DFT results

K2O4U in I4/mmm, no. 139, V_O, 4e site at (0, 0, 0.15), most favorable growth conditions for the defect / r2SCAN with HSE06 band edges (remark: further charges may be stable) / defect formation energy E^f for a mid-gap Fermi level 0.42 eV
WO3 in P21/c, interstitial Zn, in the growth that favours it most / r2SCAN with HSE06 band edges (remark: further charges may be stable) / defect formation energy E^f for a mid-gap Fermi level -1.67 eV
Cu2CdSnS4 in Pmn21, Cu vacancy, in the growth that favours it most / r2SCAN with HSE06 band edges / defect formation energy E^f for a mid-gap Fermi level 0.55 eV
1T-S2Zr in P-3m1, no. 164, Li_i, under the most favorable growth conditions for the defect / r2SCAN+rVV10 with HSE06 band edges / defect formation energy E^f for a mid-gap Fermi level -0.55 eV
monoclinic InSe, F_Se, under the most favorable growth conditions for the defect / r2SCAN+rVV10 with HSE06 band edges / defect formation energy E^f for a mid-gap Fermi level 0.64 eV
Ga3InO6 in P-1, no. 2, Ga_In, under the most favorable growth conditions for the defect / r2SCAN with HSE06 band edges / defect formation energy E^f for a mid-gap Fermi level 0.01 eV
CdPSb in C2, no. 5, N_P, under the most favorable growth conditions for the defect / r2SCAN+rVV10 with HSE06 band edges / defect formation energy E^f for a mid-gap Fermi level 2.10 eV
AlAsCdSe in R3m, no. 160, N_Se, under the most favorable growth conditions for the defect / r2SCAN+rVV10 with HSE06 band edges / defect formation energy E^f for a mid-gap Fermi level 2.65 eV
monoclinic Ga2S3 in Cc, Sn on Ga's site, site 4a at 0 0.07 0, in the growth that favours it most / r2SCAN with HSE06 band edges / defect formation energy E^f for a mid-gap Fermi level 1.05 eV
Bi2Se2S in R3m, N on Se's site, site 3a at 0 0 0.39, in the growth that favours it most / r2SCAN+rVV10 with HSE06 band edges (remark: further charges may be stable) / defect formation energy E^f for a mid-gap Fermi level 3.00 eV
BaC2MgO6 in R-3c, no. 167, Ba_i, under the most favorable growth conditions for the defect / r2SCAN with HSE06 band edges (remark: further charges may be stable) / defect formation energy E^f for a mid-gap Fermi level 6.51 eV
BeGe2N4Zn in I-4, no. 82, Zn_Be, equilibrated with the crystal's decomposition phases / r2SCAN with HSE06 band edges / defect formation energy E^f for a mid-gap Fermi level 0.23 eV